Calculated properties

formula; symmetry; system; theory; result
monoclinic CoAs2; -; -; r2SCAN meta-GGA; "1D u_rms(Co) at 0 K 0.035 Å; 1D u_rms(As) at 0 K 0.036 Å"
AgIn5Te8; P-42m; -; r²SCAN+rVV10; "1D u_rms(Ag) at 0 K 0.054 Å; 1D u_rms(In) at 0 K 0.044 Å; 1D u_rms(Te) at 0 K 0.043 Å"
GeF2; Pnma; holes; HSE06 + SOC; "thermopower at 900 K for a doping level of 1e+18 cm⁻³ 836 μV/K; thermopower at 900 K for a doping level of 1e+19 cm⁻³ 638 μV/K; thermopower at 900 K for a doping level of 1e+20 cm⁻³ 440 μV/K; thermopower at 900 K for a doping level of 1e+21 cm⁻³ 249 μV/K"
BiScS3; P2_1/m; -; r²SCAN and r²SCAN+rVV10; "ε_∞ 8.04; ε_ion 20.4; index of refraction 2.84; birefringence 0.489; optical reflectivity at photon energies below E_g 0.229; electronic polarisability 21.0 Å³ per formula unit"